Calculated properties

[binary-encounter-Bethe (BEB) theory on G0W0 levels//ωB97X-D3(BJ)] gaseous Al(vinyl), name: vinylaluminium (remark: not checked against measurements): total EI cross section (70 eV) = 9.15 Å², total EI cross section (100 eV) = 8.48 Å², total EI cross section (200 eV) = 6.30 Å², total EI cross section (500 eV) = 3.52 Å², total EI cross section (1000 eV) = 2.09 Å²
[binary-encounter-Bethe (BEB) theory on G0W0 levels//ωB97X-D3(BJ)] gaseous Mo(O)MeCl, name: chloro(methyl)oxomolybdenum (remark: not checked against measurements): total EI cross section (70 eV) = 13.1 Å², total EI cross section (100 eV) = 12.8 Å², total EI cross section (200 eV) = 10.3 Å², total EI cross section (500 eV) = 6.09 Å², total EI cross section (1000 eV) = 3.70 Å²
[binary-encounter-Bethe (BEB) theory on G0W0 levels//ωB97X-D3(BJ)] gaseous Ti(SiH3)(OMe)3, name: trimethoxo(silyl)titanium (remark: not checked against measurements): total EI cross section (70 eV) = 23.3 Å², total EI cross section (100 eV) = 22.8 Å², total EI cross section (200 eV) = 18.4 Å², total EI cross section (500 eV) = 10.9 Å², total EI cross section (1000 eV) = 6.66 Å²
[binary-encounter-Bethe (BEB) theory on G0W0 levels//ωB97X-D3(BJ)] gaseous Si(NMe2)(OEt), name: (dimethylamido)(ethoxo)silicon (remark: not checked against measurements): total EI cross section (70 eV) = 19.6 Å², total EI cross section (100 eV) = 19.0 Å², total EI cross section (200 eV) = 15.0 Å², total EI cross section (500 eV) = 8.77 Å², total EI cross section (1000 eV) = 5.30 Å²